First-principles data

r2SCAN+SOC run on CuSc2Se [Cmcm, No. 63], (110)-oriented surface, 10.8 Å slab finished: work function = 3.02 eV
r2SCAN+rVV10 run on AlZnFe2 [I-4m2, No. 119], (100)-oriented surface, 3.6 Å slab finished: work function = 4.02 eV
LDA run on BiIn [P4/nmm, No. 129], (100)-oriented surface, 9.8 Å slab finished: work function = 4.25 eV
GAM run on RuPt8 [I4/mmm], (110) surface, 17.6 Å film finished: work function = 5.37 eV